According to HSE06 on r2SCAN+rVV10 geometries, HfO2:(Ga,Ta) in the polar Pca2₁ phase, on 12.5% and 12.5% of cation sites respectively (zero stress, single Hf24Ga4Ta4O64 SQS cell, homogeneous polarization switching with polar and spacer layers interchanged) (remark: not checked against measurements; may be too low, as this method's own top may lie elsewhere) has a ferroelectric switching barrier of 1.2 meV per formula unit. At the RPBE//rev-vdW-DF2 level, the dissociation of adsorbed CNH into adsorbed CN and H on Si/Ti-terminated C54 TiSi2(131) (a < b < c setting) shows an activation barrier relative to the adsorbed reactant of 1.00 eV. According to DFT-r2SCAN, a Ga atom (bonded to 4 O at 1.84 to 1.91 Å) in low-density a-InGaZnO4 (ρ = 4.75 g/cm³) (defect-free, melt-quenched sample 3) (remark: such values missed their lab check; a learned potential made the glass) has a NQCC C_Q for Ga-71 of 21.0 MHz and an EFG asymmetry parameter η of 0.36. According to r2SCAN + harmonic transition-state theory, a near-interface oxygen vacancy in the a-Al2O3/ZnO(11-20) stack (3.8 Å into the ZnO from interface 1, total charge +1, reaction: H in the O vacancy → the vacancy + H on a nearby anion) (remark: one path at one site in one model; only H's modes are counted; no tunnelling; not checked against measurements) has a k_f,H/k_f,D at 125 °C of 1.4 and a k_f,H/k_f,D at 400 °C of 1.4.